Simulation summary

According to DD-RSH-CAM, a V_{O} center in weberite-type Y3TaO7 (C2221) (on the 8c site with fractional coordinates (0.18, 0.37, 0.54)) has a (0/2+) defect level above the top of the valence band of 4.78 eV, a (0/2+) defect level below the bottom of the conduction band of 1.73 eV, a (-/0) defect level above the top of the valence band of 4.80 eV, a (-/0) defect level below the bottom of the conduction band of 1.70 eV, a (2-/-) defect level above the top of the valence band of 5.44 eV and a (2-/-) defect level below the bottom of the conduction band of 1.06 eV. At the r2SCAN level, the (010) surface of sodium cyanide phase III (outermost layer NaCN, subsurface NaCN) shows an outward shift δz of outer Na atoms with respect to mid-slab of -0.07 angstrom, an outward shift δz of outer C atoms with respect to mid-slab of 0.12 angstrom and an outward shift δz of outer N atoms with respect to mid-slab of -0.05 angstrom. According to r2SCAN, the (11-20) surface of Ti2P (P-62m) (outermost layer Ti, subsurface 3 P) has a workfunction of 3.90 eV. According to r2SCAN, a neutral V_{O} center in hexagonal lithium peroxide (P63/mmc) (O-rich growth conditions) has a formation energy before geometry optimization of 1.52 eV and a Δμ_tot of 0.0 Bohr magnetons. According to r²SCAN+rVV10 with HSE06 band edges, a C_{N} center in SrCa2BiN (P4/mmm) (under the most favorable growth conditions for the defect) has a defect formation energy at the valence band maximum (q = +1) of 1.50 eV, a defect formation energy at the valence band maximum (q = 0) of 1.44 eV and a defect formation energy at the valence band maximum (q = -1) of 2.26 eV. At the r2SCAN level, the (110) surface of B1 neodymium phosphide (outermost layer NdP, subsurface NdP) shows a γ_surf of 1.45 J/m2. At the r²SCAN+rVV10 with HSE06 band edges level, Mg on Ga's site in zinc-blende GaSb (F-43m) (in the growth that favours it most) shows a defect formation energy at the valence band maximum (q = 0) of 0.78 eV and a defect formation energy at the valence band maximum (q = -1) of 0.80 eV. According to r2SCAN, the (001) surface of Ca2Pt2Ga3Sn (Cm) (outermost layer Sn, subsurface CaPt) has a workfunction of 4.31 eV.